Computed values

| crystal | system | functional | Bader charge of As (ground state) [e] | Bader charge of As (with the core hole, counting its charge) [e] |
|---|---|---|---|---|
| bare GaAs(110) | surface As atom (bonded to 3 Ga, and to Zr of the adsorbate; 0.1 Å below the adsorbate-free surface's top heavy atom) beside intact adsorbed ZrCp(NMe2)3, coverage 0.74 per nm² | r²SCAN on r²SCAN+rVV10 geometries | -0.77 | -0.78 |